First-principles data

When a Cl atom (bonded to Hf of the surface; accepting an H bond from O) of reacted HCl (split into Cl (on Hf) and H (on O)) on hydroxylated m-HfO2(001) at a bridging OH coverage of 7.6 nm⁻² (surface coverage 0.95 nm⁻²) is calculated with r2SCAN ΔSCF on r2SCAN+rVV10 geometries (remark: its lab check passed, but had no case like this; other products may be lower), the Cl 2p3/2 core ionization energy (relative to the vacuum level of the surface with no adsorbate, calibrated using one experimental peak) is 203.12 eV.

When C on Si's site next to Hf on Si's site in α-quartz SiO2 [P3221] (charge +1, spin 1/2, about C1 symmetry, nucleus: Si with 4 O at 1.60 to 1.62 Å, 3.38 Å from the atom with the most spin) is calculated with PBEsol on HSE06 geometries (remark: the isotropic part lacks core polarization), the isotropic part of the ²⁹Si hyperfine tensor is 1.33 MHz and the A_dip(²⁹Si) (A∥ = A_iso + 2A_dip) is -0.60 MHz.

We ran r2SCAN ΔSCF on r2SCAN+rVV10 geometries on an F atom (in F5W; bonded to W, and to Co of the surface; F-W 2.01 Å, F-surface Co 2.09 Å; one of 2 alike) of the adsorbed product of the step WF6 → WF5* + F* on bare Co(0001) (coverage 1.19 per nm²) (remark: not checked against measurements; the product may have lower forms) and found that its ΔBE(F 1s) vs. F bonded to W in WF6(g) (adsorbate-free surface work function Φ added) is -4.57 eV, its F 1s BE shift, initial-state part (adsorbate-free surface WF added, reference: F bonded to W in gas-phase WF6) is -1.71 eV and its electronic relaxation part of the work-function-corrected fluorine 1s XPS shift vs. F attached to W in WF6 vapour (Φ of the adsorbate-free surface added) is -2.86 eV.

We ran binary-encounter-Bethe (BEB) theory on G0W0 levels//ωB97X-D3(BJ) on gaseous BHBr2 (name: dibromoborane) (remark: not checked against measurements) and found that its total ionization cross section at an incident electron energy of 12 eV is 0.346 Å², its total ionization cross section at an incident electron energy of 15 eV is 1.93 Å², its total ionization cross section at an incident electron energy of 20 eV is 4.67 Å², its total ionization cross section at an incident electron energy of 30 eV is 8.06 Å², its total ionization cross section at an incident electron energy of 50 eV is 10.3 Å² and its total ionization cross section at an incident electron energy of 70 eV is 10.5 Å².